First-principles data

r²SCAN predicts that Mo₃Se₄ (space group R-3) has a shear elastic modulus of 20.5 GPa, a Young's modulus of 50.5 GPa, a Poisson ratio of 0.23, a density of 6.45 g cm⁻³, a bulk modulus under hydrostatic loading of 31.5 GPa and a universal anisotropy of 4.5. As measured, it has a density of 6.8 g/cm³ (X-ray density from lattice parameters).
r2SCAN+U predicts that SrCr₂O₄ (space group P2₁/m) has an average net Bader charge per Sr atom of 1.59 e, an average net Bader charge per Cr atom of 1.84 e and an average net Bader charge per O atom of -1.32 e.
r²SCAN gives LiMg2Tl (space group Fm-3m) a reflectance at a wavelength of 450 nm of 79 %, a reflectance at a wavelength of 550 nm of 77 %, a reflectance at a wavelength of 633 nm of 69 % and a reflectance at a wavelength of 650 nm of 68 %.
r²SCAN predicts that Y₂RuIrGe₂ (space group Pmc2₁) has an absorption cross section per unit volume of a small sphere in water from 400 to 700 nm of 13 μm²/μm³ and an absorption cross section per unit volume of a small sphere in water from 700 to 1350 nm of 5.4 μm²/μm³.